Task: estimate the PBEsol on HSE06 geometries result for an O vacancy with 2 N in place of 2 O beside it (charge 0; 0.6 Å into the amorphous InGaZnO4 from the interface; nearest its centre are In at 1.5 Å, N at 1.8 Å and N at 1.8 Å) in a stack of amorphous Al2O3 on amorphous InGaZnO4 (remark: atoms' shifts narrowly missed their lab check; one small model of the interface; includes a wider rearrangement of the stack).
Answer: initial-state Ga 2p BE with the defect minus that without it, for one atom 3.7 Å from the defect center -0.12 eV, initial-state O 1s BE with the defect minus that without it, for one atom 3.7 Å from the defect center -0.03 eV, initial-state O 1s BE with the defect minus that without it, for one atom 4.1 Å from the defect center 0.02 eV, initial-state O 1s BE with the defect minus that without it, for one atom 4.2 Å from the defect center 0.09 eV, initial-state O 1s BE with the defect minus that without it, for one atom 4.3 Å from the defect center 0.16 eV and initial-state O 1s BE with the defect minus that without it, for one atom 4.4 Å from the defect center -0.17 eV

Q: What does PBEsol on HSE06 geometries give for an O vacancy with added F (charge +1; 0.8 Å into the amorphous Al2O3 from the interface at the Ga face (0001) of Al0.25Ga0.75N; nearest its centre are F at 0.0 Å, Al at 1.9 Å and Ga at 2.0 Å) in a stack of Al2O3 on (0001) Al0.25Ga0.75N (remark: atoms' shifts narrowly missed their lab check; one small model of the interface; the glass has partly ordered)?
A: The initial-state Ga 2p BE with the defect minus that without it, for one atom 3.3 Å from the defect center is 0.37 eV and the initial-state O 1s BE with the defect minus that without it, for one atom 3.3 Å from the defect center is 0.36 eV.